SevenNet-l3i5 (machine-learned potential) run on Rb2AsOF5 (I4mm), +1% biaxial strain in the (110) plane finished: strain energy per atom = 0.274 meV/atom, mean in-plane stress (negative in compression) = 0.229 GPa
MS0 run on NbRhGe (F-43m), +1% uniaxial strain along [110] finished: strain energy per atom = 1.122 meV/atom, σ_uniaxial (tensile > 0) = 2.115 GPa
DFT-LDA run on hexagonal BN, -0.75% [1-100] uniaxial strain finished: strain energy per atom = 1.323 meV/atom, σ_uniaxial (tensile > 0) = -6.488 GPa
PET-OMat-S (machine-learned potential) run on AgAlSe2 (P3m1), (0001) biaxial strain, ε = -1% finished: strain energy per atom = 1.532 meV/atom, mean in-plane stress (negative in compression) = -1.134 GPa
mBEEF run on In4Al2P3Sb3 (P3m1), +1.6% [11-20] uniaxial strain, lateral dimensions fixed finished: strain energy per atom = 1.652 meV/atom, σ_uniaxial (tensile > 0) = 1.408 GPa
rVV10 run on rhombohedral Sb2Te3, under +2.4% shear between [1-100] and [11-20] finished: strain energy per atom = 1.581 meV/atom, σ_shear = 0.619 GPa
r2SCAN meta-GGA run on TiSi4TaC6 (P3m1), (10-10) biaxial strain, ε = +2.4% finished: strain energy per atom = 18.32 meV/atom, mean in-plane stress (negative in compression) = 10.36 GPa
r2SCAN meta-GGA run on CdLa3O (Pm-3m), +1% [110] uniaxial strain finished: strain energy per atom = 0.759 meV/atom, σ_uniaxial (tensile > 0) = 0.923 GPa
r2SCAN+SOC run on LiThNSe (R-3m), under +6.75% shear between [11-20] and [1-100] finished: strain energy per atom = 11.85 meV/atom, σ_shear = 2.933 GPa
optB88-vdW run on MgSnO3 (P2_1/m), biaxially strained by +3% in the (001) plane, cell otherwise fixed finished: strain energy per atom = 14.11 meV/atom, mean in-plane stress (negative in compression) = 5.386 GPa
DFT (PBEsol) run on Sr2HfO4 (Pbam), biaxially strained by +3% in the (001) plane, cell otherwise fixed finished: strain energy per atom = 21.21 meV/atom, mean in-plane stress (negative in compression) = 7.192 GPa
rigid-ion Morse (force field) run on Sr2Mg3O5 (Immm), +0.8% [001] uniaxial strain finished: strain energy per atom = 0.407 meV/atom, σ_uniaxial (tensile > 0) = 1.239 GPa
rigid-ion Morse (force field) run on rock-salt BaO, (001) biaxial strain, ε = +0.5% finished: strain energy per atom = 0.479 meV/atom, mean in-plane stress (negative in compression) = 0.727 GPa
rMS-RPBEl run on cubic CaZrF6, (001) biaxial strain, ε = +1.6% finished: strain energy per atom = 3.445 meV/atom, mean in-plane stress (negative in compression) = 1.973 GPa
DFT (PBEsol) run on CdCN2 (R-3m), -0.5% biaxial strain in the (0001) plane finished: strain energy per atom = 0.268 meV/atom, mean in-plane stress (negative in compression) = -0.665 GPa
r2SCAN meta-GGA run on K2NiF4-type Ba2SnO4, (001) biaxial strain, ε = -1.6% finished: strain energy per atom = 5.647 meV/atom, mean in-plane stress (negative in compression) = -3.560 GPa